{"compound": "TaNb5As6", "space_group": "No. 187", "method": "r2SCAN meta-GGA", "density of states within about 0.4 eV of the Fermi level [states/eV per atom]": 0.237}